Compound	Case	Functional	Remark	Result
rearranged form of fluorinated β-Ga2O3(010), with terminal F and bridging F, after replacing 2.2 O per nm² by 2 F each	1.37 nm² supercell	r2SCAN+rVV10	a rebuilt layer, which a real surface needn't reach	number of broken back bonds in the cell 2
Cu(100), with half a layer of Cl in fourfold hollows (c(2×2))	(dimethylamino)trimethylsilane adsorbed, surface cell area 1.01 nm²	RPBE//r2SCAN+rVV10	not checked against measurements	molecular adsorption energy (negative if bound) 0.35 eV
gas-phase dissociative electron attachment e⁻ + SiCl3(OtBu) → SiCl2(OtBu)⁻ + Cl	-	r2SCAN-D4//ωB97X-D3(BJ)	not checked against measurements	thermochemical threshold energy at 0 K 2.47 eV
the aqueous cleavage of the Si-N bond of Si(NH2)2F-NHSiH3 (a cluster model of silicon nitride) by OH⁻	4 further explicit waters, etchant at 1 mol/L, associative path	ωB97M-V/SMD//B3LYP-D4	this method missed its lab check; ωB97M-V's Si-N barriers are far below those from measured etch rates	gas-phase electronic part of the Gibbs energy barrier at 25 °C -47.9 kJ/mol; continuum solvation part of the Gibbs energy barrier at 25 °C 35.7 kJ/mol; zero-point part of the Gibbs energy barrier at 25 °C 10.8 kJ/mol; thermal enthalpy part of the Gibbs energy barrier at 25 °C -1.5 kJ/mol; entropic (-TΔS) part of the Gibbs energy barrier at 25 °C 55.6 kJ/mol